Simulation summary

At the r²SCAN level, cubic Nb3Zr3Hf2N8 (No. 229) shows a mean atomic volume of 11 Å³/atom.
According to HSE06, monoclinic Zn12Mg3GeF32 (No. 5) has a calculated bandgap energy of 4.7 eV.
At the r²SCAN level, triclinic Sn3CaF12 (No. 2) shows a formation energy per atom of -3.0 eV atom⁻¹.
At the a fit to the RPA's screening (on r2SCAN's bands) level, orthorhombic HgLi2SiO4 (No. 31) shows a screening wavenumber of 1.36 Å⁻¹.
According to r2SCAN+rVV10, trigonal Ti6N7 (No. 164) has a net spin moment of 0.0 μB per atom.
At the RPBE level, the (0001) trigonal CuRu7 surface (No. 164) (slab: large) shows a RPBE ΔE_ads(*O) of 0.76 eV.
At the HSE06 level, triclinic Ti7Mg3LiSiO16 (No. 1) shows a mean atomic volume of 11 Å³/atom.
According to RPBE, the (001) monoclinic Ga16Zn5Ge3As24 surface (No. 3) (slab: large) has a RPBE ΔE_ads(*H) of -0.48 eV, a RPBE ΔE_ads(*O) of 0.99 eV and a hydrogen adsorption energy minus oxygen adsorption energy calculated with the RPBE functional of -1.47 eV.
According to HSE06, B14C12N13 (P-3) has a calculated smallest direct gap of 1.08 eV.
According to r²SCAN, trigonal Nb6Hf3C8 (No. 162) has a net spin moment of 0.0 μB per atom.
At the r²SCAN level, the (121) orthorhombic Pt3Sm2Ge5 surface (No. 72) shows a surface energy γ of 1.0 J m⁻².
According to r2SCAN+DMFT at 600 K with a fixed double counting, paramagnetic, monoclinic Ti2AlSe4 (No. 11) (double counting: fixed, kelvin: 600) has a band gap of the paramagnetic state from DMFT of 0.0 eV, a max. long-lived local moment mz (DMFT, PM phase) of 0.66 μ_B and a largest equal-time local moment along one axis in DMFT of 1.67 μ_B.
At the an optimally tuned hybrid (PBE-based) level, tetragonal ZnMg2O3 (No. 139) shows an optimally tuned short-range exact-exchange fraction of 32.7 % and a second central moment of the Wannier function used in the tuning procedure of 0.88 Å².
According to r2SCAN+rVV10, TcIn26P26Se (F-43m) has a density ρ of 4.78 g/cm³ and a cohesive energy per atom of 3.47 eV atom⁻¹.
According to r²SCAN, the (010) orthorhombic Hf3C2 surface (No. 70) has a WF of 3.6 eV.
According to r²SCAN, CsPt2Sn (Pmmn) has a density ρ of 8.87 g/cm³, a cohesive energy per atom of 4.24 eV atom⁻¹ and a D(EF) of 0.356 per eV per atom.
According to r²SCAN, cubic antiperovskite GaNi3N has a density ρ of 8.22 g/cm³, a cohesive energy per atom of 4.48 eV atom⁻¹ and a D(EF) of 0.307 per eV per atom.
According to r²SCAN, lambda-neodymium borate has a density ρ of 5.75 g/cm³ and an E_hull (compound itself excluded from the hull) of -86 meV atom⁻¹.
According to r2SCAN+rVV10, tetragonal SnHgCs2Te4 (No. 121) has a mean atomic volume of 39 Å³/atom.
According to r2SCAN+U, ilmenite-type manganese metastannate has a calculated bandgap energy of 1.6 eV.
At the r²SCAN level, the (0001) rhombohedral Hf4InS8 surface (No. 166) shows a surface energy γ of 0.0 J m⁻².
According to PBEsol, tetragonal silicon(IV) sulfide (SiS2) (No. 137) has a shear modulus of 16 GPa and an elastic modulus (E) of 39 GPa.
At the r2SCAN+rVV10 level, CdS (Imm2) shows a compression modulus of 29 GPa. In the lab, CdS (greenockite, P63mc) shows a bulk modulus of 62.7 GPa (single crystal, 298 K, adiabatic).
According to DD-r2SCANH with spin-orbit coupling, palmierite-type tribarium phosphate has a calculated bandgap energy of 8.8 eV.
According to HSE06, trigonal Y8C3N12 (No. 162) has a calculated bandgap energy of 3.3 eV.
According to r²SCAN, the (0001) surface of BaPd2Sn (P63/mmc) (another cut) has a surface energy γ of 0.8 J m⁻².
At the r²SCAN level, the (213) surface of Nb2CoOsSn2 (I-42d) shows a surface energy γ of 2.0 J m⁻².
At the r²SCAN level, AlTmO3 perovskite shows a formation energy per atom of -3.7 eV atom⁻¹.
According to r²SCAN, the (100) cubic AgCa3O surface (No. 221) has a surface energy γ of 0.6 J m⁻².
At the r2SCAN+D4 level, monoclinic Nb5Te2Br8 (No. 12) (remark: the magnetic order is undecided) shows a maximum local magnetic moment of 0.18 μ_B, a saturation magnetization of 0.00 T and an energy of the lowest non-ferromagnetic order relative to the ferromagnetic state of -6.8 meV per magnetic atom.
According to PBEsol, the (001) tetragonal AlSF surface (No. 131) has a surface energy γ of 0.8 J m⁻².
According to r2SCAN+rVV10, triclinic InPb5Cs6Br18 (No. 2) has a calculated bandgap energy of 1.4 eV.